| crystal | space group | system | theory | remark | average DOS within approximately ±0.4 eV of the Fermi level [states/eV per atom] |
|---|---|---|---|---|---|
| La2Pt4GeSi3 | P-4m2 | neutral vacancy on the silicon sublattice (5-fold site), supercell of 30 atoms | r2SCAN meta-GGA | - | 0.471 |
| HfPd6In | P4/mmm | - | PBEsol+SOC | doubtful: the average over energy may be far from the value at the Fermi level itself, and can even change the other way | 0.490 |